Computed values

crystal & case & theory & maximum F–Nb–P valence angle [°] \\
\hline
gaseous NbF5(PMe3)⁻ & doublet, anion of: pentafluoro(trimethylphosphine)niobium & ωB97X-D3(BJ) & 175 \\